crystal & symmetry & case & theory & remark & density of states within about 0.4 eV of the Fermi level [states/eV per atom] \\
\hline
Pd8In2Bi & P4/mmm & - & DFT (r2SCAN) & - & 0.395 \\
Zr5C4N & C2/m & neutral Zr vacancy (site 3 of 3), 30-atom cell & HISS & - & 0.195 \\
Hf2Zr2O & P4/mmm & neutral V_Hf center (14-fold site), 40-atom cell & DFT (PBEsol) & - & 0.822 \\
SrPd4Al8 & C2/m & Au substituting for Pd, 1 in 8 & DFT (PBEsol) & - & 0.274 \\
hexagonal Y3Ge5 & P-62c & Lu_Y center, 1 in 12 & r2SCAN+rVV10 & - & 0.279 \\
AgSn2Sb & R-3m & - & HISS & - & 0.368 \\
CaCu4In & F-43m & - & OFR2 & - & 0.433 \\
Ti13Si3 & Pmm2 & neutral V_Si center (site 1 of 3), 32-atom cell & r2SCAN+rVV10 & - & 0.954 \\
RuAg2Zn5 & C2/m & - & DFT (PBEsol) & doubtful & 0.368 \\
BaIrO2 & Cmcm & - & DFT (r2SCAN) & - & 0.325 \\
Y3Al4Ge2 & P31m & Sb substituting for Ge, 1 in 6 & hybrid DFT (HSE06) & - & 0.330 \\
AuSe6Br2 & P-1 & - & r2SCAN+D3(BJ) & doubtful: the average over energy may be far from the value at the Fermi level itself, and can even change the other way & 0.291 \\
Y2AuP2O & C2/m & S_O center, 1 in 6 & DFT (PBEsol) & - & 0.115 \\
Ba9In4 & P-1 & - & hybrid DFT (HSE06) & - & 1.016 \\
A15 Ti3Pt & - & In_Ti center, 1 in 24 & r2SCAN+SOC & - & 1.088 \\
La6In2Al & P31m & - & DFT (PBEsol) & - & 1.299 \\